| Compound | Symmetry | System | Theory | Remark | Result |
|---|---|---|---|---|---|
| α-cristobalite SiO2(101) with 4.9 single silanols per nm² | - | reaction O-H* + HfBr4 → O-HfBr3* + HBr (first ligand exchange), 1.63 nm² cell | rev-vdW-DF2//r2SCAN+rVV10 | not checked against measurements | adsorption energy before reaction (negative if bound) -0.83 eV; reaction energy (from the separated reactants to the separated products) -0.41 eV; reaction energy (from the separated reactants to the separated products, at the best site found) -0.49 eV; reaction energy (from the separated reactants to the adsorbed products, before desorption) -0.64 eV; desorption energy of the gaseous product 0.24 eV |
| wurtzite-type AlN with zinc substituted on 8.33% and silicon on 8.33% of the cation sites | - | (0001) film at -1% biaxial strain, one quasi-random Al40Zn4Si4N48 cell | DFT-r2SCAN | the same calculation in r2SCAN+rVV10 missed its lab check | optical permittivity perpendicular to c 4.29; optical permittivity along c 4.53 |
| B-doped wurtzite AlN (8.33% of cations replaced), dopants in full columns along [0001] | - | stress-free, Al44B4N48 cell | DFT-r2SCAN | not checked against measurements | lattice constant a 3.066 Å; lattice constant c 4.904 Å |
| gas-phase dissociative electron attachment e⁻ + TiEt → Ti + C2H5⁻ | - | - | B2GP-PLYP-D3(BJ)//ωB97X-D3(BJ) | not checked against measurements; a ground state's spin is unsure | thermochemical threshold energy at 0 K 2.08 eV |
| gas-phase abstraction Rh(acac)(cod) + OH → Rh(cyclo[CH2CH2CHCHCH2CHCHCH])(acac) + H2O | - | acac: acetylacetonate, cod: 1,5-cyclooctadiene | transition-state theory with Eckart tunneling on ωB97M-V//ωB97X-D3(BJ) | not checked against measurements; overstated, as the saddle lies below the reactants | log10 of the reaction probability per collision (100 °C, high-pressure limit) -0.6; log10 of the reaction probability per collision (200 °C, high-pressure limit) -1.3; log10 of the reaction probability per collision (300 °C, high-pressure limit) -1.7; log10 of the reaction probability per collision (400 °C, high-pressure limit) -2.1 |
| amorphous InZnO_x (In/Zn = 1/5) | - | O atom (neighbours Zn at 1.89 Å (which has 4 O), Zn at 2.03 Å (4 O), Zn at 2.10 Å (5 O), Zn at 2.10 Å (4 O); 2.77 Å from the defect) at interstitial H (charge 0; as H on metal; nearest metals Zn at 1.7 Å, Zn at 1.7 Å, Zn at 2.5 Å, Zn at 2.9 Å and Zn at 3.0 Å) | LAK on r2SCAN geometries | a learned potential made the glass; the structure isn't a minimum in HSE06; this form is never the stable one in HSE06 | isotropic ¹⁷O hyperfine coupling -33.0 MHz; principal ¹⁷O hyperfine value (smallest in size) -7.6 MHz; principal ¹⁷O hyperfine value (middle in size) -8.2 MHz; principal ¹⁷O hyperfine value (largest in size) -83.1 MHz |
| amorphous InGaZnO4 generated with a cooling rate of 270 K/ps | - | O vacancy (charge +1; the missing O was bonded to 1 In and 2 Zn; nearest metals Zn at 1.9 Å, Zn at 2.0 Å, In at 2.7 Å, Ga at 3.6 Å and Zn at 3.6 Å) | HSE06 on r2SCAN geometries | not checked against measurements; a learned potential made the glass; this form is never the stable one in HSE06 | standard deviation of the whole ESR pattern from In, Ga and H hyperfine splittings 9.4 mT; standard deviation of the whole ESR pattern from In, Ga and H hyperfine splittings (without the nucleus that adds most) 7.2 mT; participation ratio of the spin (as a share of a cell of about 170 atoms) 0.044 |
| silicon-doped tetragonal-phase HfO2 (P42/nmc), doping level 3.12% of cation sites | - | stress-free, one quasi-random Hf31SiO64 cell | r2SCAN+rVV10 | - | density 10.399 g/cm³ |
| RuH2(PF3)3* → RuH2(PF3)2* + PF3* on Ru/Si-terminated RuSi(110) with the CsCl structure | - | - | RPBE//rev-vdW-DF2 | this method puts whole depositions too far uphill | reaction energy (each species adsorbed separately) -0.42 eV |
| carbon (C) | Fd-3m | Be_C, in its lowest form at each charge | DFT-HSE06 | - | isotropic principal value of the elastic dipole (positive if it expands the crystal) (charge -2, Fermi level at the valence band top) 11.8 eV |
| Na + Cl system (two neutral atoms in free space) | - | lowest electronic state found | scalar-relativistic r2SCAN | - | highest occupied orbital energy (0.125 Å apart) -3.72 eV; highest occupied orbital energy (0.15 Å apart) -4.02 eV; highest occupied orbital energy (0.2 Å apart) -4.46 eV; highest occupied orbital energy (0.25 Å apart) -4.65 eV; highest occupied orbital energy (0.3 Å apart) -4.56 eV; highest occupied orbital energy (0.35 Å apart) -5.06 eV |
| non-crystalline In–Ga–Zn oxide with [In]:[Ga]:[Zn] = 10:1:1 | - | O atom (bonded to 3 In; 3.36 Å from the defect) at an O vacancy (charge +2; the missing O was bonded to 2 In and 1 Zn; nearest metals In at 2.1 Å, Zn at 2.2 Å, In at 2.6 Å, In at 3.3 Å and In at 3.4 Å) | LAK on r2SCAN geometries | such values missed their lab check; a learned potential made the glass | quadrupole coupling C_Q of ¹⁷O -3.37 MHz |
| gas-phase dissociation Hf(NH2)(NMe2)3 → Hf(NMe2)3 + NH2 | - | - | B2GP-PLYP-D3(BJ)//ωB97X-D3(BJ) | not checked against measurements | bond dissociation energy at 0 K 4.63 eV |
| non-crystalline In–Ga–Zn oxide with [In]:[Ga]:[Zn] = 1:1:2 | - | Zn atom (bonded to 4 O at 1.91 to 2.04 Å), defect-free, quenched sample 3 | LAK on r2SCAN geometries | such values missed their lab check; a learned potential made the glass | quadrupole coupling C_Q of ⁶⁷Zn 19.3 MHz |
| Ge-substituted β-Ga2O3 (C2/m, Ge on Ga sites, Ge/(Ge+Ga) = 8.33 at.%, 3.2×10²¹ cm⁻³) | - | periodic array of neutral dopants, site beside 4 O, at the undoped r2SCAN lattice, site symmetry m, no spin-orbit coupling | TASK on r2SCAN geometries | the same calculation in HSE06 missed its lab check; another form is close in energy, and other methods may prefer it; the Fermi level is uncertain | Fermi level above the valence band edge 5.396 eV; rise of the absorption edge 1.344 eV |
| Zr2CuSi4 | Cmcm | r2SCAN structure, axes c < a < b | PBEsol + Boltzmann transport with a constant mean free path | not checked against measurements | transverse orbital magnetoresistance Δρ/ρ (averaged over three axes, with field times mean free path at 100 T nm) 3.3 %; transverse orbital magnetoresistance Δρ/ρ (averaged over three axes, with field times mean free path at 1000 T nm) 86 %; longitudinal orbital magnetoresistance Δρ/ρ (averaged over three axes, with field times mean free path at 100 T nm) 1.3 %; longitudinal orbital magnetoresistance Δρ/ρ (averaged over three axes, with field times mean free path at 1000 T nm) 19 % |
| the reaction Me-amd* → CH3NC(CH3)NCH2* + H* on Ru(0001) | - | Me-amd: N,N'-dimethylacetamidinate | harmonic transition-state theory on r2SCAN+rVV10//rev-vdW-DF2 | the same calculation in rev-vdW-DF2 missed its lab check on barriers | log10 of the forward rate constant in s⁻¹ (200 °C) 9.6; log10 of the forward rate constant in s⁻¹ (300 °C) 10.3; log10 of the forward rate constant in s⁻¹ (400 °C) 10.8; log10 of the backward rate constant in s⁻¹ (300 °C, per site at unit coverages) 5.5 |
| a-La2O3 | - | reaction La-O + HF → La-F + H-O of one molecule with one La-O bond, at one 2.39 Å bond picked for a low transition state and for a low product, with the attacked La bonded to 6 O, and the leaving O to 3 La at angles of 105° and 106° to the bond | PBE0-D3(BJ) on r2SCAN+rVV10 geometries | the same calculation in r2SCAN+rVV10 missed its lab check on reaction energies; a learned potential made the glass; other bonds change too; the search is unsure in glasses with a metal; the molecule falls apart with no barrier; the attacked bond doesn't fully break | reaction energy (from the free gas and the empty glass, negative if favourable) -3.13 eV |
| Si(100)-(2×1) with one NH2 and one H on each dimer (NH2 all on the same side of the row) and adsorbed H2O2 | - | coverage 0.85 per nm², intact | RPBE-D3//r2SCAN+rVV10 | not checked against measurements; at best metastable, as a reacted form is lower in r2SCAN+rVV10 | adsorption energy (negative if bound) -0.53 eV |
| gaseous RuI2 | - | name: ruthenium diiodide | CCSD(T)//ωB97X-D3(BJ) | not checked against measurements | vertical ionization energy 8.91 eV; adiabatic electron affinity 2.98 eV |
| InN | P63mc | basal 30° Shockley partial, Burgers vector 1/3⟨1-100⟩, line along ⟨11-20⟩, glide plane (0001), core structure: glide set, unreconstructed, dipole array with cores 17 Å apart | DFT-r2SCAN | the same calculation in HSE06 missed its lab check; the cell has little or no gap, so it may not be converged; bands overlap or are partly filled | highest filled level above the bulk valence band (over both cores, with a bulk gap of 0.08 eV) 0.78 eV; lowest empty level above the bulk valence band (over both cores, with a bulk gap of 0.08 eV) 0.84 eV |
| P-doped Σ5 (001) twist grain boundary of fcc Ir | - | substituting for Ir, 1.35 solute atoms per nm² | PBEsol with spin–orbit coupling + Landauer transport | the same calculation in r2SCAN missed its lab check on pure metals' clean boundaries; may not be converged | specific resistance added to the clean boundary's 0.069 fΩ m²; specific resistance 0.680 fΩ m²; mean electron reflection probability 56.7 %; Landauer conductance per area 0.8331 ×10¹⁵ S/m² |
| non-crystalline In–Ga–Zn oxide with [In]:[Ga]:[Zn] = 4:2:3 | - | O atom (of a hydroxyl; neighbours In at 2.26 Å (which has 5 O), In at 2.27 Å (6 O), In at 2.31 Å (4 O); H at 0.997 Å; 1.0 Å from the defect) at an O vacancy holding two H (charge +2; as one H on metal and a hydroxyl; the missing O was bonded to 3 In; nearest metals In at 2.0 Å, In at 2.2 Å, In at 2.2 Å, Ga at 3.0 Å and Zn at 3.1 Å) | HSE06 ΔSCF on r2SCAN geometries | a learned potential made the glass; without the cell's charged background, about 0.2 eV higher per unit of positive charge | core-level O 1s binding-energy shift (relative to its element's mean in the defect-free film) 1.42 eV |
| gas-phase DEA pathway of AlCl2(SH) with AlCl2⁻ as the ionic fragment and SH as the neutral fragment | - | - | ωB97M-V//ωB97X-D3(BJ) | not checked against measurements | thermochemical threshold energy at 0 K 1.61 eV |
| Ru + I system (two neutral atoms in free space) | - | lowest electronic state found, spin-unrestricted | scalar-relativistic ωB97M-V | unlike r2SCAN's | net number of unpaired spins (0.45 Å apart) 1 |
| amorphous Al2O3 on an amorphous InGaZn4O7 substrate | - | O atom (bonded to 2 Al at 1.75 to 1.78 Å and 1 Zn at 1.97 Å; 0.2 Å into the amorphous InGaZn4O7 from the interface) in a stack | DFT-HSE06 | one small model of the interface | intrinsic-atomic-orbital (IAO) charge of O (ground state) -1.02 e |
| rearranged bare monoclinic HfO2(001) after replacement of 11.4 O/nm² with 2 F each | - | 1.05 nm² cell | r2SCAN+rVV10 | a rebuilt layer, which a real surface needn't reach; from a provisional projection | mean ICOHP of the intact back bonds to O before the modification (surface Hf bonded to 2 F of the added atoms) -4.55 eV; mean ICOHP of the intact back bonds to O after the modification (surface Hf bonded to 2 F of the added atoms) -4.69 eV |
| rearranged form of amorphous Si3N4 with F and NH, after replacing 5.2 N per nm² by 3 F each | - | reaction N(surface) + 3 HF(g) → 3 F(surface) + NH3(g), 1.16 nm² cell | RPBE//r2SCAN+rVV10 | not checked against measurements; a rebuilt layer, which a real surface needn't reach; its edge-sharing tetrahedra may be unusually reactive; one patch of a glass that a learned potential made | mean reaction energy (from zero up to this coverage) -2.70 eV; mean reaction energy (from 3.4 per nm² up to this coverage) -1.50 eV |
| gaseous SiH3(iPr-amd)⁻ | - | doublet, anion of: (N,N'-diisopropylacetamidinato)silane | ωB97X-D3(BJ) | the ion is at best metastable | smallest H-Si-N angle 94 degrees; largest H-Si-N angle 164 degrees; N-Si-N angle 70 degrees |
| boron arsenide (BAs) | F-43m | shear displacement of 1/6[11-2] across the (111) slip plane, in the glide set, under 2% compressive biaxial strain in the plane | DFT-r2SCAN | - | slip vector length 1.914 Å |
| amorphous InZnO_x (In/Zn = 1/2) | - | In atom (neighbours O at 2.05, 2.12, 2.13, 2.15 and 2.17 Å; nearest metal Zn at 2.91 Å), defect-free, quenched sample 1 | LAK ΔSCF on r2SCAN geometries | not checked against measurements; a learned potential made the glass | core-level In 3d binding-energy shift (relative to its element's mean in the defect-free film) -0.11 eV |
| CH3CH(a) → CH3C(a) + H(a) on the Mo(111) facet | - | - | optB88-vdW//rev-vdW-DF2 | not checked against measurements | reaction energy (each species adsorbed separately) -0.52 eV |